Simulation summary

At the r²SCAN+rVV10 level, CsMgPt5Bi2 (P4/mmm) shows a volume of 22.9 Å³/atom.

At the r²SCAN+rVV10 level, a (001) slab of monoclinic thorium tritelluride (ThTe$_{3}$) (P2$_{1}$/m) shows a semilocal electron affinity of 5.05 eV and a semilocal ionisation energy of 5.72 eV.

At the r²SCAN+rVV10 level, the marcasite-type nickel diselenide (010) surface (Pnnm) shows a surface energy of 0.69 J/m2.

According to VASP (HSE06 single points, Freysoldt), Sn-doped HfO$_{2}$ (isolated dopant, Δμ(O) = −2 eV) has a depth of the first electron of 0.770 eV, an optical depth of the first electron of 1.93 eV and a binding energy of 0.000 eV.

At the PBE bands matched to HSE06, with golden-rule ionisation and PBE phonon scattering in an energy-diffusion equation level, Al$_{2}$Ga$_{2}$As$_{3}$P with a thickness of 1.15 µm and a doping concentration of 1 × 10¹⁵ cm⁻³ shows a field at which holes ionise 10⁴ times per cm of 0.484 MV/cm.

According to DFT (r2SCAN), orthorhombic LaPbKF$_{6}$ (Imm2) has a computed least direct gap of 5.90 eV.

According to VASP (PBEsol with hybrid band edges), the 4H polytype of SiC containing 10^18.95 Al dopant atoms/cm³ after growth at 1900 °C with anion share 1 has a log10 of the holes per cm³ of 16.60, a log10 of the compensating charge per cm³ of 15.18 and a supersaturation of -0.758 eV.

At the DFT (r2SCAN) level, the hexagonal Mo$_{5}$N$_{6}$ (10$\bar{1}$2) surface (P6$_{3}$/mcm) shows a surface energy of 2.11 J/m2.